DFT results

formula	symmetry	case	method	remark	result
clean C54-TiSi2(001) surface	-	reaction SiMe2(NMe2)2 → C6H17N2Si* + H* (by C-H scission; SiMe2(NMe2)2 = bis(dimethylamino)dimethylsilane), 1.57 nm² cell, gas at 10 Pa	transition-state theory on optB88-vdW//r2SCAN+rVV10	r2SCAN+rVV10 missed its lab check on sticking probabilities; other bonds change too; the slab has a lower form	log10 of the reverse rate constant in s⁻¹ at 250 °C 9.4
cubic CoSi2	Fm-3m, No. 225	Sn dopant on a Si site	RPBE + defect scattering theory	not checked against measurements	dilute-limit defect resistivity per at.% 1.28 μΩ cm per at.%